Simulation summary

We ran PBEsol on monoclinic Co1 Rh1 (space group C2/m) and found that its N(E) within ~0.2 eV of E_F is 1.630 states/eV per atom, its Fermi velocity averaged over the Fermi surface is 2.585 10⁵ m/s, its spin polarisation near the Fermi level is -5.83 % and its highest spin moment of any atom is 1.761 μ_B. We ran LDA on a two-dimensional crystal of Cl3 V1 and found that its N(E) within ~0.2 eV of E_F is 0.992 states/eV per atom, its spin polarisation near the Fermi level is 100 % and its highest spin moment of any atom is 1.718 μ_B. When tetragonal Co1 Ge2 Ni3 Si2 (space group P4mm) is calculated with LDA, the N(E) within ~0.2 eV of E_F is 0.230 states/eV per atom. When WSiC2 (space group P63mc) (-4.5% uniaxial strain along [0001], other dimensions held) is calculated with PBE, the N(E) within ~0.2 eV of E_F is 0.466 states/eV per atom, the strain energy is 35.86 meV per atom and the uniaxial stress (+ tensile, − compressive) is -22.26 GPa. We ran PBEsol on trigonal ordered Hf1.5Zr1.5C2 (space group P3m1) and found that its N(E) within ~0.2 eV of E_F is 0.237 states/eV per atom. When a two-dimensional crystal of Hf1 Se8 Sn2 Zr1 is calculated with LDA, the N(E) within ~0.2 eV of E_F is 0.233 states/eV per atom. When a two-dimensional crystal of C1 S1 Si1 Sr1 is calculated with rev-vdW-DF2 (remark: doubtful), the N(E) within ~0.2 eV of E_F is 0.487 states/eV per atom. When orthorhombic Al2 In2 N3 P1 (space group Pmm2) is calculated with WC, the N(E) within ~0.2 eV of E_F is 0.078 states/eV per atom. When Ir (under 10 GPa) is calculated with PBEsol, the N(E) within ~0.2 eV of E_F is 0.859 states/eV per atom and the Fermi velocity averaged over the Fermi surface is 8.284 10⁵ m/s. We ran r2SCAN on hexagonal Cd2 Pb1 (space group P63/mmc) (under 6 GPa) and found that its N(E) within ~0.2 eV of E_F is 0.396 states/eV per atom. When alpha-Ti (space group P63/mmc) is calculated with LDA, the N(E) within ~0.2 eV of E_F is 1.068 states/eV per atom and the Fermi velocity averaged over the Fermi surface is 2.727 10⁵ m/s. We ran PBEsol on orthorhombic Al1 N3 W2 (space group Immm) (under 8 GPa) and found that its N(E) within ~0.2 eV of E_F is 0.251 states/eV per atom.